When Cu substituting for Si at the (111) twin boundary in MnP-type NiSi (0.88 solute atoms per nm²) is calculated with r2SCAN (remark: not checked against measurements; the solute's site lies off the boundary plane), the segregation energy at the most favorable site relative to the corresponding bulk NiSi site, negative if segregating is 0.08 eV.